Q: What does HSE06 hybrid DFT give for VTh$_3$N$_6$ [Cmc2$_1$]?
A: The maximum absolute local magnetic moment on N (atomic-sphere integration) is 0.38 Bohr magnetons.